## La3FeAl2O9 (P4/mmm), -1% biaxial strain in the (110) plane
GGA-PBEsol results
strain perpendicular to the (110) plane: 0.647 %

## Ga4PAs2Sb (Pm)
r²SCAN results
remark: doubtful: it includes the strain energy of another functional's geometry
formation energy per atom: -0.37 eV atom⁻¹

## Lu3NTe3 (P-62m)
GGA-PBE results
lowest zone-centre optic mode frequency (negative when imaginary): 45.87 cm-1

## Fe2Co2PtNi (P4mm), -1.2% biaxial strain in the (001) plane
MACE-MPA-0 (machine-learned potential) results
strain energy Es: 1.169 meV atom⁻¹
average of the two in-plane principal stresses (tension taken as positive): -1.247 GPa

## MoReTe4 (P-6m2)
r²SCAN results
electronic density of states near the Fermi level (within about 0.2 eV): 0.559 states/eV per atom

## SnGe5N8 (Pm), -2.4% biaxial strain in the (001) plane
HSEsol results
computed Eg: 3.11 eV

## Pb2ZrTiO6 (R3m)
r²SCAN results
atomic volume: 13.5 A^3/atom

## ZrNbN2 (R-3m)
GGA-PBEsol results
atomic volume: 11.1 A^3/atom